Calculated properties

## Rb$_2$KTlI$_4$ (P2/m)
PBEsol results
remark: without LO-TO splitting
highest zone-center phonon frequency: 108 cm-1

## Ba$_2$Zn$_2$BiSbF$_2$ (P4mm)
PET-MAD-S 1.6 (machine-learned potential) results
lowest optical phonon at the zone centre (negative if imaginary): 49.24 cm⁻¹